Calculated properties

According to DFT (r2SCAN), polar orthorhombic ZrO2 (space group 29) with cation-site Er at 6.25% and compensating O vacancies on 1.56% of the O sublattice (zero stress, one Zr30Er2O63 special quasirandom structure (SQS)) has a mean static permittivity (at fixed strain) of 25.9, a static permittivity along the long axis a (at fixed strain) of 21.6, a static permittivity along b (at fixed strain) of 27.3 and a static permittivity along the polar axis c (at fixed strain) of 28.9.
At the DFT (r2SCAN) level, an O atom (bonded to 3 In; 3.60 Å from the defect) at interstitial H (charge -1; as a hydroxyl; nearest metals Ga at 2.4 Å, In at 2.7 Å, Ga at 2.7 Å, In at 2.9 Å and Ga at 3.2 Å) in a-InGaZnO4 (cooling rate 3 K/ps) (remark: not checked against measurements; a learned potential made the glass; it may ionize in a larger cell; metals trap two of the electrons, and in HSE06 such forms are almost never as stable as charge +1; without the cell's charged background, about 0.2 eV higher per unit of positive charge; with the core hole its sign may differ) shows an initial-state O 1s binding-energy shift (relative to its element's mean in the defect-free film) of -0.49 eV and an initial-state O 1s binding-energy shift (relative to the same atom without the defect) of -0.09 eV.
At the collision-limit rate theory on r2SCAN-D4//ωB97X-D3(BJ) level, gas-phase ligand exchange between MoO2Br2 and Al(CH3)2Cl to form MoO2BrCl and Al(CH3)2Br (remark: not checked against measurements; no saddle was found, and the real rate may be far lower) shows a log10 of an upper bound on the rate constant in cm³ molecule⁻¹ s⁻¹ (100 °C, high-pressure limit) of -10.2, a log10 of an upper bound on the rate constant in cm³ molecule⁻¹ s⁻¹ (200 °C, high-pressure limit) of -10.0, a log10 of an upper bound on the rate constant in cm³ molecule⁻¹ s⁻¹ (300 °C, high-pressure limit) of -9.9 and a log10 of an upper bound on the rate constant in cm³ molecule⁻¹ s⁻¹ (400 °C, high-pressure limit) of -9.8.
According to DFT-PBEsol, Ag/Ru(0001) surface alloy with 0.25 ML Ag in the top layer (remark: the added element's arrangement is assumed) has a d-band centre of top-layer Ag relative to the Fermi level of -4.25 eV and a d-band centre of top-layer Ru relative to the Fermi level of -1.46 eV.
At the r2SCAN+rVV10//rev-vdW-DF2 level, the reaction Al(CH2CHCH2)Cl2* → Al(CH2CHCH2)Cl* + Cl* on Al/Co-terminated CoAl(110) (remark: this method puts whole depositions too far uphill; the slab's lower magnetic state isn't used) shows a reaction energy (each species adsorbed separately) of -0.38 eV.
At the DD-PBE0 level, F on O's site in amorphous In-Ga-Zn oxide (In:Ga:Zn = 3:1:2) (Fermi level at the conduction band minimum, against ½F2 and ½O2) (remark: a learned potential made the glass; not checked against measurements; some sites trap no further electrons) shows a standard deviation over sites of the formation energy (charge +1) of 0.37 eV.
At the rev-vdW-DF2//r2SCAN+rVV10 level, MoOF4 adsorbed on a full inhibitor layer of acetylacetone (enol) (bound by Hacac → C5H7O2* + ½ H2; 3.3 per nm²), less one molecule per cell, on bare Mo(110) (1.54 nm² cell) (remark: not checked against measurements; its electronic state is in doubt) shows a molecular adsorption energy (negative if bound) of -2.61 eV.
At the DFT (r2SCAN) level, a Ga atom (bonded to 4 O; 3.11 Å from the defect) at interstitial H (charge -1; as H on metal; nearest metals Zn at 1.6 Å, Ga at 2.6 Å, Zn at 2.6 Å, Zn at 3.0 Å and Ga at 3.1 Å) in amorphous GaZnO_x (Ga/Zn = 1/1) (remark: not checked against measurements; a learned potential made the glass; usually not the lowest form at this charge; without the cell's charged background, about 0.2 eV higher per unit of positive charge; with the core hole its sign may differ) shows an initial-state Ga 1s binding-energy shift (relative to its element's mean in the defect-free film) of -0.10 eV and an initial-state Ga 1s binding-energy shift (relative to the same atom without the defect) of 0.11 eV.
At the DFT (r2SCAN) level, the Σ83 (119)[1-10] symmetric tilt grain boundary in fluorite NiSi2 shows a radius of the largest interstitial hole, to the nearest nucleus of 2.56 Å.
At the rev-vdW-DF2 level, the band of the rock of CH3 bonded to Si (mixed with the antisymmetric Si-C stretch of CH3 bonded to Si; the 3rd highest in wavenumber of 3 such; one mode per cell) at the reacting site after the step O-H* + SiMe3Cl → O-SiMe2Cl* + CH4 on amorphous SiO2 surface carrying 4.1 × 10¹⁴ OH/cm² (cell area 1.5 nm²) (remark: such values missed their lab check in r2SCAN+rVV10; one small patch, and a learned potential made the glass; the product may have lower forms) shows a harmonic wavenumber of 681 cm-1.
According to DFT (r2SCAN), N on O's site in amorphous In-Ga oxide (In:Ga = 3:1) (at an O site originally bonded to Ga at 1.97 Å, In at 2.12 Å, In at 2.19 Å, In at 2.32 Å, Fermi level at the conduction band minimum, against ½N2 and ½O2) (remark: a learned potential made the glass; not checked against measurements, and a related check on crystals missed; a single hole may be bound too weakly; one site in one model) has a formation energy (charge 0) of 4.87 eV.
According to LAK on r2SCAN geometries, an O atom (bonded to 1 In and 3 Zn; 2.96 Å from the defect) at interstitial H (charge -1; as a hydroxyl; nearest metals Ga at 2.5 Å, In at 2.5 Å, In at 2.6 Å, In at 2.7 Å and Zn at 2.8 Å) in a-In–Ga–Zn–O with cation ratio In:Ga:Zn = 1:1:4 (remark: such values missed their lab check; a learned potential made the glass; it may ionize in a larger cell; metals trap two of the electrons, and in HSE06 such forms are almost never as stable as charge +1; includes a lasting rearrangement of the glass; the sign means little, as η is near 1) has a quadrupole coupling C_Q of ¹⁷O of 1.10 MHz.
According to HSE06 ΔSCF on r2SCAN geometries, interstitial O next to interstitial O in cubic Y2O3 (Ia-3) (charge 0, atom: O with 1 O at 1.47 Å and 3 Y at 2.22 to 2.42 Å, part of the defect) (remark: such values missed their lab check) has a core-level O 1s binding-energy shift (relative to the perfect crystal) of 3.06 eV.
At the RPBE//rev-vdW-DF2 level, the elementary step CH2NH* + * → CH2* + NH* on Al-terminated Al3Ta(110) shows an activation barrier from the adsorbed reactant of 0.88 eV and an energy of the transition state relative to the gas-phase reactant of 0.07 eV.
According to DFT (r2SCAN), C at an interstitial site (C(i)) in IrSi (No. 62) (most stable position, C coordination: 3 Ir + 2 Si) has a shortest C-Ir distance of 1.94 Å, a shortest C-Si distance of 1.95 Å and a distance of C from the nearest ideal Si site of 1.61 Å.
At the HSE06 ΔSCF on r2SCAN geometries level, an O atom (neighbours Ga at 1.92 Å (which has 5 O), In at 2.15 Å (6 O), In at 2.22 Å (6 O), In at 2.28 Å (6 O)) in amorphous InGaO_x (In/Ga = 1/1) (pristine, quenched model 1) (remark: not checked against measurements; a learned potential made the glass) shows a core-level O 1s binding-energy shift (relative to its element's mean in the defect-free film) of 0.04 eV.
At the hybrid DFT (HSE06) level, the O–vacancy complex (O(N)–V(N)) in w-AlN (charge -1, spin 1/2, about Cs symmetry, nucleus: Al with 3 N at 1.92 to 1.93 Å and 1 Al at 2.61 Å, 2.61 Å from the atom with the most spin) (remark: the isotropic part lacks core polarization) shows an isotropic ²⁷Al hyperfine coupling a of -40.5 MHz and an axial ²⁷Al hyperfine coupling b (A∥ = a + 2b) of 2.10 MHz.
At the r2SCAN+rVV10 on rescaled r2SCAN geometries level, F at an interstitial site (F(i)) in Ag (No. 225) (P_F2 = 1 bar, solid solution only, compounds not considered) (remark: not checked against measurements; beyond the dilute limit, so only a formal value) shows a log10 of the solubility in F atoms per host atom (100 °C) of 12.7, a log10 of the solubility in F atoms per host atom (400 °C) of 5.2 and a log10 of the solubility in F atoms per host atom (800 °C) of 1.9.
At the r2SCAN+rVV10 level, the reaction [CH3O]* + Ru(PhEt)(Et-chd) → [CH3O]Ru(PhEt)* + Et-chd (Ru(PhEt)(Et-chd) = (1-ethyl-1,4-cyclohexadiene)(ethylbenzene)ruthenium) at a full inhibitor layer of trimethoxy(propyl)silane (bound by Si(nPr)(OMe)3 → SiC5H13O2* + CH3O*; 1.7 per nm²), less one molecule per cell, on bare TiN(100) (1.78 nm² cell) (remark: not checked against measurements; a spectator ligand has slipped on or left its metal) shows a reaction energy (from the separated reactants to the adsorbed products) of 1.20 eV.
At the r2SCAN + Landauer transport level, the Σ31 (7-32)[11-2] symmetric tilt grain boundary in fcc Cu (remark: this method missed its lab check; a lower structure may exist) shows a specific resistance of 0.0937 fΩ m², a mean electron reflection probability of 9.64 % and a Landauer conductance per area of 1.028 ×10¹⁵ S/m².
At the ωB97X-D3(BJ) level, gaseous RuF⁺ (quintet, cation of: ruthenium monofluoride) shows a Ru-F distance of 1.818 Å.
At the DD-r2SCAN level, a technetium dopant on a hafnium site in baddeleyite-type HfO₂ (net spin 2 μB at charge +1 and 3 μB at charge 0) (remark: such barriers missed their lab check, and real ones can be far lower) shows a Marcus capture barrier (electron capture at charge +1) of 1.45 eV.
According to HSE06 on r2SCAN+rVV10 geometries, Sc-doped wurtzite GaN with Sc on 16.7% of cation sites ((0001) growth plane, +2% biaxial strain, disorder represented by a single quasi-random Ga40Sc8N48 supercell) (remark: this method missed its lab check) has a computed band gap (counting any defect levels) of 3.2 eV.
At the r2SCAN+rVV10 level, the reaction SiH3Cl(g) → SiH3* + Cl* (dissociative adsorption) at two neighbouring top atoms (bare Si and bare Si) on otherwise H-saturated Si(111) (1.15 nm² surface cell) (remark: not checked against measurements) shows an adsorption energy before reaction (negative if bound) of -0.26 eV and a reaction energy (from the separated reactants to the product) of -2.60 eV.
At the HSE06-D3(BJ)//r2SCAN+rVV10 level, the reaction Zn(HCOO)* + HCOOH(g) → Zn(HCOO)2* + H* (on O) at a top Zn atom (originally bonded to 3 O) on unmodified (10-10) surface of B4-type (wurtzite) ZnO (1.34 nm² surface cell) (remark: not checked against measurements; a state may be metastable) shows a reaction energy of the ligand's uptake of -1.62 eV.
At the r2SCAN+rVV10 level, tetragonal (P42/nmc) Hf0.5Zr0.5O2 co-doped with 12.5 at.% Gd and 12.5 at.% Ta (cation basis) (zero stress, one Hf12Zr12Gd4Ta4O64 special quasirandom structure (SQS)) (remark: the tetragonal cell is distorted, and is tetragonal only on average) shows a density of 8.576 g/cm³ and an effective polar phonon frequency of 223 cm-1.
At the HSE06 on r2SCAN geometries level, sodium interstitial in amorphous CaMgSi2O6 (EF = E_CBM − Eg/2) (remark: not checked against measurements; a learned potential made the glass) shows a most stable charge state of 1 e.
According to scalar-relativistic MP2, a single gas-phase pair of neutral Li and Nb atoms (head-on impact, CM-frame energies, lowest electronic state obtained) (remark: not checked against measurements) has a distance of closest approach (at 1000 eV) of 0.3138 Å and a distance of closest approach (at 3000 eV) of 0.1803 Å.
According to DFT (r2SCAN), an O atom (bonded to 2 Ga and 2 Zn; 2.76 Å from the defect) at an O vacancy holding two H (charge +2; as one H on metal and a hydroxyl; the missing O was bonded to 1 Ga and 3 Zn; nearest metals Ga at 1.7 Å, Zn at 2.0 Å, Zn at 2.1 Å, Zn at 2.4 Å and Ga at 3.3 Å) in a-In–Ga–Zn–O with cation ratio In:Ga:Zn = 1:3:6 (remark: such values missed their lab check; a learned potential made the glass; includes a lasting rearrangement of the glass; the sign means little, as η is near 1) has a quadrupole coupling C_Q of ¹⁷O of 3.06 MHz and a field-gradient asymmetry η of 0.93.
According to r2SCAN+rVV10, the etch step *Zr + *OH + HF(g) → *Zr-F + H2O(g) (HF turning OH into H2O; once the site has reacted with 1 HF) on bare monoclinic ZrO2(001) (1.07 nm² cell) (remark: the surface is metastable, as it has a lower form) has a length of the new Zr-F bond in the product of 2.05 Å.
At the r2SCAN+rVV10 level, hexagonal wurtzite Al0.75Sc0.25N with 2.08% anion-site As doping (zero stress, one Al36Sc12N47As special quasirandom structure (SQS)) (remark: this method missed its lab check) shows an electromechanical coupling kt² of 14.4 %.
At the transition-state theory on rev-vdW-DF2//r2SCAN+rVV10 level, the reaction Ru(tmm)(CO)3 → Ru(tmm)(CO)2* + CO (Ru(tmm)(CO)3 = tricarbonyl(trimethylenemethane)ruthenium) at a full inhibitor layer of 2,2,6,6-tetramethyl-3,5-heptanedione (enol) (bound by Hthd + NH2* → C11H19O2* + NH3; 1.7 per nm²) on amorphous Si3N4 surface with 4.3 NH2 nm⁻² and 4.3 NH nm⁻² (1.16 nm² surface unit cell, gas-phase pressure of 10 Pa) (remark: not checked against measurements; from a constrained structure, not a true saddle; its edge-sharing tetrahedra may be unusually reactive; one patch of a glass that a learned potential made; the final products' energy is unknown; the slab has a lower form; with estimated vibrations) shows a log10 of the net rate per site in s⁻¹, ignoring competing reactions (150 °C) of -58.7, a log10 of the net rate per site in s⁻¹, ignoring competing reactions (250 °C) of -47.5 and a log10 of the net rate per site in s⁻¹, ignoring competing reactions (350 °C) of -39.9.